First-principles data

CdGaSbSe [R3m] ((0001) in-plane biaxial strain of -2%) was studied in r2SCAN, where its E(ε) − E(0) equals 8.388 meV/atom and its average in-plane normal stress (+ tensile, − compressive) equals -2.269 GPa. In4As2PSb [I-4] (under biaxial strain of +2% in the (001) plane, other dimensions fixed) was studied in PBEsol (remark: without LO-TO splitting), where its maximum zone-center phonon frequency (no LO-TO splitting) equals 276 1/cm.